Calculated properties

- Ag8Au2Bi3SbSn2 (space group Fmm2, orthorhombic): rMS-RPBEl (remark: doubtful: it includes the strain energy of another functional's geometry) enthalpy of mixing ΔH_mix from the P-4m2 end members Ag4AuSnSb2 and Ag4AuSnBi2 0.262 meV/atom